* melt-quenched amorphous SiCaOxNy (Si:Ca = 53:47, O:N = 63:37): r2SCAN+rVV10 (remark: a learned potential made the glass) Born effective charge averaged over Ca atoms 2.39 e, Born effective charge averaged over N atoms -2.31 e, Born effective charge averaged over O atoms -1.97 e, Born effective charge averaged over Si atoms 2.99 e
* melt-quenched amorphous Ta0.69Al0.26Ga0.05O2.19: r2SCAN+rVV10 (remark: a learned potential made the glass) Born effective charge averaged over Al atoms 3.20 e, Born effective charge averaged over Ga atoms 3.31 e, Born effective charge averaged over O atoms -2.29 e, Born effective charge averaged over Ta atoms 5.85 e
* amorphous Zn46In35Ga19 oxide: r2SCAN+rVV10 (remark: a learned potential made the glass) Born effective charge averaged over Ga atoms 2.87 e, Born effective charge averaged over In atoms 3.20 e, Born effective charge averaged over O atoms -2.08 e, Born effective charge averaged over Zn atoms 2.13 e
* melt-quenched amorphous PbO–Bi2O3–SiO2 (57.7 mol% PbO, 19.4 mol% Bi2O3, 22.9 mol% SiO2): r2SCAN+rVV10 (remark: a learned potential made the glass; the cells have voids) Born effective charge averaged over Bi atoms 3.58 e, Born effective charge averaged over O atoms -2.32 e, Born effective charge averaged over Pb atoms 2.76 e, Born effective charge averaged over Si atoms 3.38 e